Calculated properties

At the a dielectric-dependent hybrid + SOC level, the Ag0.5Na0.5TaO3–NaTaO3 heterointerface on KTaO3(001) (remark: this method failed a lab check: barrier for electrons) shows a conduction band step from the first layer to the second layer of 0.0492 eV.
At the HSE06 + SOC level, the GaSb0.875As0.125–AlAs heterointerface on In0.41Al0.59As(110) shows a conduction band step from the first layer to the second layer of 0.0864 eV, a valence band step from the second layer to the first layer of 1.38 eV, a calculated band gap of the first layer of 0.381 eV and a calculated band gap of the second layer of 1.85 eV.
According to HSE06 + SOC, In0.25Ga0.75As/In0.6875Al0.3125As0.625P0.375 on In0.25Ga0.75As(001) has a conduction band step from the first layer to the second layer of 0.307 eV, a valence band step from the second layer to the first layer of 0.214 eV, a calculated band gap of the first layer of 0.883 eV and a calculated band gap of the second layer of 1.40 eV.
At the HSE06 + SOC level, the Si–Ge0.625Si0.375 heterointerface on Si0.75Ge0.25(001) shows a conduction band step from the first layer to the second layer of 0.384 eV, a valence band step from the second layer to the first layer of -0.531 eV, a calculated band gap of the first layer of 0.961 eV and a calculated band gap of the second layer of 0.814 eV.
At the HSE06 + SOC level, the ZnO–Zn0.625Mg0.375O heterointerface on Al0.5Ga0.5N(0001) shows a conduction band step from the first layer to the second layer of 0.511 eV, a calculated band gap of the first layer of 2.44 eV and a calculated band gap of the second layer of 3.31 eV.
According to HSE06 + SOC, In0.6875Al0.3125P/Ge on Ge(110) (remark: this method failed a lab check: barrier for electrons) has a conduction band step from the first layer to the second layer of -0.226 eV.
At the HSE06 + SOC level, the GaSb0.8125As0.1875–AlAs heterointerface on In0.359Ga0.641As(110) shows a conduction band step from the first layer to the second layer of 0.0770 eV, a valence band step from the second layer to the first layer of 1.31 eV, a calculated band gap of the first layer of 0.486 eV and a calculated band gap of the second layer of 1.88 eV.
At the HSE06 + SOC level, the In0.3125Ga0.6875As0.5625Sb0.4375–Al0.75In0.25As heterointerface on Al0.75In0.25As(001) shows a conduction band step from the first layer to the second layer of 0.434 eV, a valence band step from the second layer to the first layer of 1.03 eV, a calculated band gap of the first layer of 0.466 eV and a calculated band gap of the second layer of 1.93 eV.
At the HSE06 + SOC level, the In0.625Al0.25Ga0.125As–In0.5Al0.5As0.25P0.75 heterointerface on InP(001) shows a conduction band step from the first layer to the second layer of 0.523 eV, a valence band step from the second layer to the first layer of 0.382 eV, a calculated band gap of the first layer of 0.924 eV and a calculated band gap of the second layer of 1.83 eV.
According to HSE06 + SOC, the Ga0.375Al0.625N–Ga0.875In0.125N heterointerface on GaN(0001) has a conduction band step from the first layer to the second layer of -1.06 eV, a calculated band gap of the first layer of 4.31 eV and a calculated band gap of the second layer of 2.75 eV.
According to HSE06 + SOC, the In0.5Al0.25Ga0.25As–GaSb0.9375As0.0625 heterointerface on InP(001) has a conduction band step from the first layer to the second layer of 0.601 eV, a valence band step from the second layer to the first layer of -0.926 eV, a calculated band gap of the first layer of 1.01 eV and a calculated band gap of the second layer of 0.688 eV.
At the HSE06 + SOC level, the GaSb0.875As0.125–Al0.5In0.5As heterointerface on AlAs0.55Sb0.45(001) shows a conduction band step from the first layer to the second layer of -0.276 eV, a valence band step from the second layer to the first layer of 1.04 eV, a calculated band gap of the first layer of 0.656 eV and a calculated band gap of the second layer of 1.42 eV.
According to HSE06 + SOC, the GaSb0.5As0.5–AlAs heterointerface on In0.044Ga0.956As(001) has a conduction band step from the first layer to the second layer of -0.117 eV, a valence band step from the second layer to the first layer of 1.24 eV, a calculated band gap of the first layer of 0.864 eV and a calculated band gap of the second layer of 1.99 eV.
At the HSE06 + SOC level, the Ga0.1875In0.8125As–Al0.3125Ga0.6875P0.125Sb0.875 heterointerface on InP(001) shows a conduction band step from the first layer to the second layer of 1.06 eV, a valence band step from the second layer to the first layer of -0.495 eV, a calculated band gap of the first layer of 0.421 eV and a calculated band gap of the second layer of 0.983 eV.
At the a dielectric-dependent hybrid + SOC level, the CaSnO3–PbTiO3 heterointerface on La0.5Y0.5ScO3(001) (remark: this method failed a lab check: barrier for electrons) shows a conduction band step from the first layer to the second layer of -0.545 eV.
At the HSE06 + SOC level, the In0.25Ga0.75As0.1875Sb0.8125–In0.1875Al0.75Ga0.0625As0.125Sb0.875 heterointerface on GaSb(001) shows a conduction band step from the first layer to the second layer of 0.764 eV, a valence band step from the second layer to the first layer of 0.286 eV, a calculated band gap of the first layer of 0.335 eV and a calculated band gap of the second layer of 1.39 eV.